## bismuth platinum selenide (BiPt3Se5) (P31c)
PBEsol results
ratio of Se(p) PDOS to total DOS at E_F: 62 %

## spinel CuCo2Se4 (Fd-3m)
r2SCAN+rVV10 results
ratio of Se(p) PDOS to total DOS at E_F: 56 %